Calculated properties

| compound | symmetry | system | functional | remark | maximum zone-center phonon frequency (no LO-TO splitting) [cm-1] |
|---|---|---|---|---|---|
| KCsH2S2 | Pm | (100) plane strained biaxially by +2% | r2SCAN meta-GGA | without LO-TO splitting | 2652 |
| Ga2Au2ScCa | P-3m1 | - | HSE06 hybrid DFT | without LO-TO splitting | 225 |
| Ru9MoTi2 | P-3m1 | - | DFT (PBEsol) | without LO-TO splitting | 232 |
| CSe2 | Pa-3 | - | HSE06+D3 | without LO-TO splitting | 1330 |